Crystal, Space group, Case, Theory, Volume per atom [Å³/atom]
Ba2SrTi3O9, Amm2, -2.25% uniaxial strain along [100], DFT-PBE, 13